First-principles data

Q: What does DFT (r2SCAN) give for Br1 Ce1 Cs1 I5 K1 (Cm, monoclinic) ((1,1) superlattice)?
A: The mean distance from Cs to its 12 nearest neighbours is 4.187 Å and the mean distance from K to its 12 nearest neighbours is 4.170 Å.